{"compound": "rhombohedral Ba8PtS3I4", "space_group": "R-3m", "method": "r²SCAN+rVV10", "nearest-neighbour bond length d(Ba–Pt) [Å]": 3.11, "nearest-neighbour bond length d(Ba–S) [Å]": 3.15, "nearest-neighbour bond length d(Ba–I) [Å]": 3.58}
{"compound": "tetragonal Sr5Ge2Bi", "space_group": "I4/mcm", "method": "r2SCAN", "closest Ge–Ge contact distance [Å]": 2.74, "nearest-neighbour bond length d(Sr–Ge) [Å]": 3.26, "nearest-neighbour bond length d(Sr–Bi) [Å]": 3.57}
{"compound": "triclinic Ba4In2O", "space_group": "P-1", "method": "r2SCAN", "nearest-neighbour bond length d(Ba–O) [Å]": 2.45, "closest In–In contact distance [Å]": 2.91}
{"compound": "cubic Ba3Mg4Zn4", "space_group": "I-43m", "method": "r2SCAN", "nearest-neighbour bond length d(Mg–Zn) [Å]": 2.69, "nearest-neighbour bond length d(Ba–Zn) [Å]": 3.54}
{"compound": "Ba2NbO4", "space_group": "P21/c", "method": "r2SCAN", "nearest-neighbour bond length d(Nb–O) [Å]": 1.86, "nearest-neighbour bond length d(Ba–O) [Å]": 2.61}
{"compound": "Sr5BiAs2", "space_group": "I4/mcm", "method": "r²SCAN+rVV10", "nearest-neighbour bond length d(Sr–As) [Å]": 3.04, "nearest-neighbour bond length d(Sr–Bi) [Å]": 3.67}
{"compound": "triclinic CoAuZn6", "space_group": "P-1", "method": "r2SCAN", "nearest-neighbour bond length d(Co–Zn) [Å]": 2.50, "closest Zn–Zn contact distance [Å]": 2.59, "nearest-neighbour bond length d(Au–Zn) [Å]": 2.62}
{"compound": "rhombohedral LuNb6Cl18", "space_group": "R-3", "method": "r²SCAN+rVV10", "nearest-neighbour bond length d(Nb–Cl) [Å]": 2.43, "nearest-neighbour bond length d(Lu–Cl) [Å]": 2.59}
{"compound": "triclinic La6RhBr10", "space_group": "P-1", "method": "r²SCAN+rVV10", "nearest-neighbour bond length d(La–Rh) [Å]": 2.75, "nearest-neighbour bond length d(La–Br) [Å]": 2.94}
{"compound": "Pr6RhBr10", "space_group": "P-1", "method": "r²SCAN+rVV10", "nearest-neighbour bond length d(Pr–Rh) [Å]": 2.74, "nearest-neighbour bond length d(Pr–Br) [Å]": 2.91}
{"compound": "monoclinic Fe2PdO", "space_group": "Cm", "method": "r2SCAN", "nearest-neighbour bond length d(Fe–O) [Å]": 1.90, "nearest-neighbour bond length d(Fe–Pd) [Å]": 2.53}
{"compound": "Ba5Sb2P", "space_group": "Pnma", "method": "r²SCAN+rVV10", "nearest-neighbour bond length d(Ba–P) [Å]": 3.16, "nearest-neighbour bond length d(Ba–Sb) [Å]": 3.56}
{"compound": "Ba4RhCl3", "space_group": "P2/c", "method": "r²SCAN+rVV10", "nearest-neighbour bond length d(Ba–Rh) [Å]": 2.86, "nearest-neighbour bond length d(Ba–Cl) [Å]": 3.13}
{"compound": "orthorhombic Y3GeN", "space_group": "Cmcm", "method": "r2SCAN", "nearest-neighbour bond length d(Y–N) [Å]": 2.43, "nearest-neighbour bond length d(Y–Ge) [Å]": 2.97}
{"compound": "monoclinic Cs8I3Br4", "space_group": "C2/m", "method": "r²SCAN+rVV10", "nearest-neighbour bond length d(Cs–Br) [Å]": 3.63, "nearest-neighbour bond length d(Cs–I) [Å]": 3.73}
{"compound": "cubic Ca3Ni6Si2", "space_group": "Im-3m", "method": "r2SCAN", "nearest-neighbour bond length d(Ni–Si) [Å]": 2.37, "nearest-neighbour bond length d(Ca–Ni) [Å]": 2.84}